At the r2SCAN level, KNdP4O12 (space group P21) (remark: signs depend on the cell's orientation) shows a piezoelectric strain coefficient (d34) of 3.1 pC/N and a piezoelectric strain coefficient (d36) of 1.3 pC/N.
At the r2SCAN level, tetragonal PtGd₂BaO₅ (space group P4/mbm) shows a rms displacement at 298 K (Ba, c) of 0.096 Å, a rms displacement at 298 K (Ba, perpendicular to c) of 0.083 Å, a rms displacement at 298 K (Gd, c) of 0.069 Å, a rms displacement at 298 K (Gd, perpendicular to c) of 0.066 Å, a rms displacement at 298 K (Pt, c) of 0.051 Å and a rms displacement at 298 K (Pt, perpendicular to c) of 0.062 Å.
According to r2SCAN and PBEsol+U, wurtzite-stannite MnCu₂SiS₄ has a highest polar longitudinal frequency of 533 cm-1.
At the r2SCAN level, tetragonal Cu₂CaSi₂ (space group I4/mmm) (remark: without LO-TO splitting) shows a top optical phonon of 394 cm⁻¹.
According to r2SCAN+rVV10, tetragonal SnMgAg₂Te₄ (space group I4̄2m) (at a temperature of 300 K) has a median free path (heat carriers) of 26 nm, a median speed (heat carriers) of 1.3 km/s and a median lifetime (heat carriers) of 15 ps.
According to r2SCAN, clinopyroxene MgGeO3 (space group C2/c) has a rms displacement along one axis (O, 0 K) of 5.3 pm, a rms displacement along one axis (O, 300 K) of 7.5 pm, a rms displacement along one axis (Mg, 0 K) of 5.0 pm, a rms displacement along one axis (Mg, 300 K) of 7.3 pm, a rms displacement along one axis (Ge, 0 K) of 3.4 pm and a rms displacement along one axis (Ge, 300 K) of 6.1 pm.
According to r2SCAN, orthorhombic SnB₄S₇ (space group Pmn2₁) has an energy above hull of 16 meV/atom, a cohesive energy of 4.54 eV/atom, a density of 3.28 g/cm³ and a formation energy with spin-orbit coupling of -0.479 eV/atom.
At the r2SCAN+rVV10 level, tetragonal MnCoSe₂ (space group P4̄m2) (remark: may be too low, without LO-TO splitting) shows a highest phonon frequency of 266 cm-1.